DFT results

1. ordered BSe0.5S0.5 [P3m1]: r²SCAN mass density 3.47 g/cm³, decomposition energy ΔEd (compound minus competing phases) 43 meV atom⁻¹, cohesive energy of the solid 4.76 eV/atom
2. SnSi4O(AsO4)6 [R-3]: r²SCAN mass density 3.54 g/cm³, decomposition energy ΔEd (compound minus competing phases) 22 meV atom⁻¹, cohesive energy of the solid 4.92 eV/atom